Simulation summary

Calculations on the ligand transfer F* + TiCl4 → Cl* + TiFCl3, which hands Cl to a top Zr atom (originally bonded to 6 F) on glassy ZrF4 (1.39 nm² cell) with transition-state theory on ωB97M-V//r2SCAN+rVV10 (remark: r2SCAN+rVV10 missed its lab check on barriers; a higher saddle may lie on the way; one site of one small amorphous model; the products lie above the transition state) yield a log10 of the rate per vacant site in s⁻¹ for barrier crossing from the gas phase, 1 Torr and 350 °C of 4.1.

Calculations on the band of the rock of CH3 bonded to Si (the highest in wavenumber of 4 such; 3 modes per cell) at the reacting site after the step SiMe3Cl → SiMe3* + Cl* on (0001)-oriented α-Al2O3 with a bare surface (1.4 nm² cell) with rev-vdW-DF2 (remark: such values missed their lab check in r2SCAN+rVV10; other bonds also changed, which the equation doesn't show; the product may have lower forms) yield an ω_harm (intensity-weighted mean) of 841 cm^-1.

Calculations on oxygen vacancy near the a-ZrO2/a-Al2O3 interface (0.9 Å into the amorphous Al2O3 from interface 1, total charge +2, reaction: H in the O vacancy + H on a nearby anion → the vacancy + H2) with HISS + transition-state theory with a kT/h prefactor (remark: one path at one site in one model; an end point may not be fully relaxed; may include a change elsewhere in the stack; the products have a lower arrangement; not checked against measurements) yield a log10 k_r (s⁻¹, ZPE-corrected, T = 125 °C) of 1.4 and a log10 k_r (s⁻¹, ZPE-corrected, T = 400 °C) of 6.4.

With r2SCAN+rVV10, we obtain for the band of the rock of CH3 bonded to Si (the highest in wavenumber of 3 such; 3 modes per cell) at the reacting site after the step O-H* + SiMe3(NMe2) → O-SiMe3* + HNMe2 on silicon (111) surface terminated with one OH group per outermost atom (1.2 nm² cell) (remark: not checked against measurements; an idealized termination; the product may have lower forms) an infrared intensity per cell for polarization perpendicular to the surface of 62 km/mol.

Calculations on a surface Ta atom (bonded to 5 N and H; 0.7 Å below the adsorbate-free surface's top heavy atom) beside intact adsorbed Sn(NMe2)4 on bare cubic TaN(100), distorted (coverage 0.65 per nm²) with r2SCAN ΔSCF on r2SCAN+rVV10 geometries (remark: its lab check passed, but had no case like this; the thin slab distorts; the surface is metastable, as it has a lower form; the slab is probably too thin, so it may be 0.4 eV off; at best metastable, as a reacted form is lower) yield a Ta 4f7/2 core-level shift with respect to the substrate line of -0.23 eV, a Ta 4f7/2 XPS shift due to initial-state effects, measured from the substrate's own peak of -0.36 eV and a final-state component of the Ta 4f7/2 CLS (referenced to the substrate line) of 0.13 eV.

Calculations on an O atom (bonded to 3 Ga; 3.69 Å from the defect) at an O vacancy holding one H (charge +1; as H on metal; the missing O was bonded to 3 Ga; nearest metals Ga at 1.9 Å, Ga at 2.2 Å, Ga at 2.2 Å, Ga at 3.2 Å and Ga at 3.4 Å) in Ga2O3 in the amorphous phase with r2SCAN (remark: not checked against measurements; a learned potential made the glass; without the cell's charged background, about 0.2 eV higher per unit of positive charge; with the core hole its sign may differ) yield an initial-state contribution to the O 1s binding energy shift from the average over O atoms in the defect-free film of 0.15 eV and an initial-state contribution to the O 1s binding energy shift, referenced to the same atom with no defect present of 0.11 eV.

With r2SCAN, we obtain for an O atom (bonded to 4 In; 2.55 Å from the defect) at interstitial H (charge -1; as a hydroxyl; nearest metals In at 2.4 Å, Ga at 2.5 Å, In at 2.5 Å, In at 2.6 Å and Zn at 2.7 Å) in amorphous 4:1:1 indium-gallium-zinc oxide (remark: such values missed their lab check; a learned potential made the glass; it may ionize in a larger cell; metals trap two of the electrons, and in HSE06 such forms are almost never as stable as charge +1; includes a lasting rearrangement of the glass) a ¹⁷O quadrupolar coupling constant C_Q of 2.95 MHz and an EFG asymmetry parameter η of 0.65.

Calculations on Sn in fcc Rh (at the Σ3 (112)[1-10] STGB) (substituting for Rh, 2.83 solute atoms per nm²) with PBEsol + Landauer transport (remark: the same calculation in r2SCAN missed its lab check on pure metals' clean boundaries; may not be converged) yield a change in specific resistance relative to the clean grain boundary of 0.116 fΩ m², a Sharvin-corrected specific resistance of 0.501 fΩ m², a mean electron reflection probability of 53.5 % and a ballistic Landauer conductance per unit area of 1.068 ×10¹⁵ S/m².

With PBEsol, we obtain for the band of the bend of SiH bonded to three Ge (one mode per cell) on Si0.5Ge0.5(100)-(2×1), with one H on each dimer atom (1.2 nm² cell) (remark: not checked against measurements; one random arrangement of the alloy) an infrared intensity per cell for polarization perpendicular to the surface of 0.1 km/mol.

With r2SCAN on HSE06 geometries, we obtain for Al on Hf's site next to Ta on Hf's site in HfZrO4 (space group Pc) (polar orthorhombic phase, Hf and Zr in alternate (001) planes, charge -1, spin 1/2, about C1 symmetry, nucleus: Ta with 7 O at 1.97 to 2.34 Å, part of the defect and with the most spin) a net spin within the atom's Voronoi cell of 0.646 electrons.

Calculations on SnSSe on ZrS2 with the S plane at the interface (S-Sn-Se upward), AbC AbC stacking (sites lettered from the bottom, anions in capitals, strained to a common lattice) with optB86b-vdW (remark: not checked against measurements; sensitive to the choice of valence shells) yield a vertical distance between the nearest atomic planes of adjacent layers of 2.907 angstrom.

With ωB97X-D3(BJ), we obtain for the reaction of RhF6 with CH3CH2OH to form Rh(CH3CH2O)F5 and HF in the gas phase a length of the newly formed H–F bond in the second product of 0.93 angstrom and a Mayer bond order of the new H-F bond in the second product of 0.97.

With r2SCAN, we obtain for an O atom (bonded to 3 Ga; 2.64 Å from the defect) at an O vacancy holding one H (charge +1; as H on metal; the missing O was bonded to 2 Ga and 1 Zn; nearest metals Ga at 1.8 Å, Zn at 2.0 Å, Ga at 3.1 Å, Ga at 3.5 Å and Zn at 3.6 Å) in amorphous gallium zinc oxide with an atomic Ga:Zn ratio of 1:1 (remark: not checked against measurements; a learned potential made the glass; without the cell's charged background, about 0.2 eV higher per unit of positive charge; with the core hole its sign may differ) an initial-state contribution to the O 1s binding energy shift from the average over O atoms in the defect-free film of 0.07 eV and an initial-state contribution to the O 1s binding energy shift, referenced to the same atom with no defect present of 0.02 eV.

Calculations on the gas-phase dissociative ionization e⁻ + MoO2(NMe2) → MoO2 + NMe2⁺ (rearranged) + 2 e⁻ with CCSD(T)//ωB97X-D3(BJ) (remark: not checked against measurements; some of this molecule's thresholds have a large triples correction) yield a thermochemical threshold at 0 K of 9.76 eV.

Calculations on vanadium solute at the Σ9 (114)[1-10] coincidence-site-lattice symmetric tilt boundary in bcc molybdenum (substituting for Mo 3.6 Å from the boundary plane, one solute atom per 0.84 nm²) with r2SCAN (remark: this method missed its lab check) yield an energy of the segregated solute minus that of the solute on a substitutional site in bulk Mo of 0.10 eV.

With PBEsol on r2SCAN+rVV10 geometries, we obtain for a shorted capacitor of polar (Pca21) Hf0.5Zr0.5O2 (111) between Rh(111) electrodes (6 cation planes thick, ordered alloy, fcc Rh strained to fit the film, abrupt single-domain model, polarization counted from cubic fluorite, with 1 O added for each outermost cation at its top interface, polarized toward the top interface) (remark: not checked against measurements) a Φ_n(top interface) − Φ_n(stoichiometric top interface) of 0.69 eV.